Calculated properties

ZrPdGa2 [P4/mmm] by r²SCAN → R at λ = 450 nm 46 %, R at λ = 550 nm 47 %, R at λ = 633 nm 52 %, R at λ = 650 nm 52 %
BaPtAs [P-6m2] by r²SCAN+rVV10 → R at λ = 450 nm 37 %, R at λ = 550 nm 51 %, R at λ = 633 nm 58 %, R at λ = 650 nm 58 %
PaTc2Al [P4/mmm] by r²SCAN → R at λ = 450 nm 54 %, R at λ = 550 nm 52 %, R at λ = 633 nm 51 %, R at λ = 650 nm 51 %
HfSn2 [Cmcm] by r²SCAN → R at λ = 450 nm 55 %, R at λ = 550 nm 55 %, R at λ = 633 nm 56 %, R at λ = 650 nm 56 %
SrIrAs2 [R-3m] by r²SCAN → R at λ = 450 nm 35 %, R at λ = 550 nm 37 %, R at λ = 633 nm 36 %, R at λ = 650 nm 35 %
Hf4RhZn [P4/mmm] by r²SCAN → R at λ = 450 nm 54 %, R at λ = 550 nm 54 %, R at λ = 633 nm 50 %, R at λ = 650 nm 49 %
Sc2InB2 [Cmmm] by r²SCAN → R at λ = 450 nm 44 %, R at λ = 550 nm 41 %, R at λ = 633 nm 45 %, R at λ = 650 nm 46 %
La2PtCu3Al4 [P-4m2] by r²SCAN → R at λ = 450 nm 52 %, R at λ = 550 nm 52 %, R at λ = 633 nm 55 %, R at λ = 650 nm 57 %
ScPd4Cu [C2/m] by r²SCAN → R at λ = 450 nm 55 %, R at λ = 550 nm 56 %, R at λ = 633 nm 57 %, R at λ = 650 nm 57 %
Sc2AgIn3 [Pmm2] by r²SCAN → R at λ = 450 nm 46 %, R at λ = 550 nm 52 %, R at λ = 633 nm 53 %, R at λ = 650 nm 53 %
Ag8OF6 [R-3] by r²SCAN → R at λ = 450 nm 16 %, R at λ = 550 nm 18 %, R at λ = 633 nm 20 %, R at λ = 650 nm 20 %
ScGaTe2 [R-3m] by r²SCAN+rVV10 → R at λ = 450 nm 49 %, R at λ = 550 nm 48 %, R at λ = 633 nm 46 %, R at λ = 650 nm 45 %
Mg4In3Sn [Pmma] by r²SCAN → R at λ = 450 nm 84 %, R at λ = 550 nm 79 %, R at λ = 633 nm 80 %, R at λ = 650 nm 80 %
HfCoRhCu [Pmmm] by r²SCAN → R at λ = 450 nm 60 %, R at λ = 550 nm 59 %, R at λ = 633 nm 58 %, R at λ = 650 nm 58 %
Tc2As3 [P-1] by r²SCAN → R at λ = 450 nm 47 %, R at λ = 550 nm 46 %, R at λ = 633 nm 47 %, R at λ = 650 nm 47 %
Ti3Ni4Ge2Si2 [Immm] by r²SCAN → R at λ = 450 nm 46 %, R at λ = 550 nm 53 %, R at λ = 633 nm 56 %, R at λ = 650 nm 56 %
La2NiAs [Cmcm] by r²SCAN+rVV10 → R at λ = 450 nm 38 %, R at λ = 550 nm 41 %, R at λ = 633 nm 41 %, R at λ = 650 nm 40 %
Nb2Ru5GeB2 [P4/mbm] by r²SCAN → R at λ = 450 nm 52 %, R at λ = 550 nm 56 %, R at λ = 633 nm 54 %, R at λ = 650 nm 55 %
Zn3GaAl [C2/m] by r²SCAN → R at λ = 450 nm 85 %, R at λ = 550 nm 83 %, R at λ = 633 nm 83 %, R at λ = 650 nm 82 %
ScTaSbO6 [P42nm] by r²SCAN → R at λ = 450 nm 12 %, R at λ = 550 nm 21 %, R at λ = 633 nm 22 %, R at λ = 650 nm 21 %
Au8Ga3 [Cmmm] by r²SCAN → R at λ = 450 nm 68 %, R at λ = 550 nm 81 %, R at λ = 633 nm 83 %, R at λ = 650 nm 84 %
Sc3In3TiSe8 [R-3m] by r²SCAN+rVV10 → R at λ = 450 nm 36 %, R at λ = 550 nm 33 %, R at λ = 633 nm 32 %, R at λ = 650 nm 33 %
TiTaPd4 [P4/mmm] by r²SCAN → R at λ = 450 nm 53 %, R at λ = 550 nm 50 %, R at λ = 633 nm 47 %, R at λ = 650 nm 47 %
Hg2GePo4 [I-4] by r²SCAN+rVV10 → R at λ = 450 nm 44 %, R at λ = 550 nm 48 %, R at λ = 633 nm 46 %, R at λ = 650 nm 45 %
Mo5NiRh6 [Immm] by r²SCAN → R at λ = 450 nm 68 %, R at λ = 550 nm 68 %, R at λ = 633 nm 70 %, R at λ = 650 nm 70 %
Zr6Rh5Zn [Immm] by r²SCAN → R at λ = 450 nm 39 %, R at λ = 550 nm 48 %, R at λ = 633 nm 57 %, R at λ = 650 nm 58 %
SrPt3Ge2 [P63/mmc] by r²SCAN → R at λ = 450 nm 41 %, R at λ = 550 nm 55 %, R at λ = 633 nm 54 %, R at λ = 650 nm 56 %
Zr4MnRu3 [P4/mmm] by r²SCAN → R at λ = 450 nm 49 %, R at λ = 550 nm 52 %, R at λ = 633 nm 53 %, R at λ = 650 nm 54 %
InMo3Se3 [P63/m] by r²SCAN → R at λ = 450 nm 46 %, R at λ = 550 nm 48 %, R at λ = 633 nm 44 %, R at λ = 650 nm 43 %
Mg5In4Bi [P4/mmm] by r²SCAN → R at λ = 450 nm 75 %, R at λ = 550 nm 79 %, R at λ = 633 nm 78 %, R at λ = 650 nm 78 %
Sc3MgIr2 [P4/mmm] by r²SCAN → R at λ = 450 nm 42 %, R at λ = 550 nm 47 %, R at λ = 633 nm 53 %, R at λ = 650 nm 54 %
Mg8IrSn2 [Immm] by r²SCAN → R at λ = 450 nm 64 %, R at λ = 550 nm 64 %, R at λ = 633 nm 61 %, R at λ = 650 nm 61 %